First-principles data

Calculations on the (101̄0) surface of Hf₃Pd₂In₃ [P6̄2m] (19.3 Å slab) with r2SCAN meta-GGA yield an average nearest-neighbour interatomic distance of 2.790 Å, a separation of the film's two opposite outermost atomic planes of 17.70 Å and a minimum interatomic distance of 2.654 Å.
Calculations on a (010) thin film of AuSn₄ (roughly 12 Å in thickness, outermost Sn sites occupied by Ge) with GGA-PBEsol yield an average nearest-neighbour interatomic distance of 2.745 Å, a height difference Δz between the highest and lowest atoms of 8.128 Å and a substituent–host NN distance in the slab of 2.611 Å.
With r2SCAN meta-GGA, we obtain for the (110) surface of Ti2MoAu [Fm-3m] (8.9 Å film) an average nearest-neighbour interatomic distance of 2.661 Å, a separation of the film's two opposite outermost atomic planes of 6.667 Å and a minimum interatomic distance of 2.575 Å.
With r2SCAN meta-GGA, we obtain for the (110) surface of Ru2RhNi2Al5 [P4mm] (6.3 Å film) an average nearest-neighbour interatomic distance of 2.486 Å, a separation of the film's two opposite outermost atomic planes of 4.288 Å and a minimum interatomic distance of 2.349 Å.